Computed values

* heavily doped InAs (F-43m) with 3.12% substitution of As by S ([S] = 5.6×10²⁰ cm⁻³), r2SCAN+rVV10 cell dimensions of the dopant-free crystal, periodic dopants in the neutral charge state, local point group -43m: r2SCAN (remark: not checked against measurements) average bond length around S 2.658 Å, S offset from the regular lattice position 0.00 Å, average first-nearest-neighbor (1NN) distance at the host site prior to substitution 2.634 Å
* InP (F-43m) with S on 3.12% of the P sites (6.1×10²⁰ cm⁻³), periodic array of neutral dopants, at the undoped r2SCAN+rVV10 lattice, site symmetry -43m: r2SCAN (remark: not checked against measurements) average bond length around S 2.627 Å, S offset from the regular lattice position 0.00 Å, average first-nearest-neighbor (1NN) distance at the host site prior to substitution 2.549 Å
* GaAs (F-43m) with S on 3.12% of the As sites (6.9×10²⁰ cm⁻³), periodic array of neutral dopants, at the undoped r2SCAN lattice, site symmetry -43m: r2SCAN (remark: not checked against measurements) average bond length around S 2.482 Å, S offset from the regular lattice position 0.00 Å, average first-nearest-neighbor (1NN) distance at the host site prior to substitution 2.454 Å